compound & case & theory & remark & work function with the adsorbate [eV] \\
\hline
Ru(0001) with one hcp-bound O atom per four top-layer Ru atoms (2×2 periodicity) & reacted NF3 (split into FN (on Ru) and 2 × F (on Ru)), coverage 0.99 per nm² & r2SCAN on r2SCAN+rVV10 geometries & other products may be lower & 6.06 \\